DFT results

DFT-PBE predicts that rutile TiO2 [P42/mnm] (+3% shear strain between [001] and [100]) (remark: doubtful) has a m_e* of 0.87 m₀. Experiment gives unstrained TiO2 (anatase, I41/amd) an electron mass of 1 m_e (smallest effective mass, slightly oxygen-deficient). DFT (LDA) gives Ti5HfN6 [C2/m] (-0.8% equibiaxial strain in (010)) a density of states N(E) averaged over approximately E_F ± 0.4 eV of 0.390 states/eV per atom, an E_strained − E_unstrained of 2.553 meV/atom and a mean in-plane stress σ_∥ (positive = tensile) of -5.275 GPa. r2SCAN+rVV10 gives VSTe [P-3m1] (lattice fixed to that of MoSTe) a computed band gap of 0.00 eV. CHGNet 0.3.0 (machine-learned potential) predicts that B6P [R-3m] (+2% biaxial strain parallel to (10-10), zero out-of-plane strain) has an E_strained − E_unstrained of 5.689 meV/atom and a mean in-plane stress σ_∥ (positive = tensile) of 4.873 GPa. SevenNet-0 (machine-learned potential) gives MnFePd3Ni3 [P-4m2] (+0.5% uniaxial strain along [110]) a volume of 13.1 Å³ per atom. DFT (r2SCAN) gives rhombohedral Sb [R-3m] (remark: doubtful) a density of states N(E) averaged over approximately E_F ± 0.4 eV of 0.132 states/eV per atom. DFT-PBEsol predicts that NiIn2SnO6 [P-6m2] (+3.6% biaxial strain in the (0001) plane) has a strain perpendicular to the (0001) plane of -3.241 %. SevenNet-l3i5 (machine-learned potential) gives ordered Ga0.5Al0.5P [P3m1] (-1.2% equibiaxial strain in (11-20)) a volume of 20.5 Å³ per atom.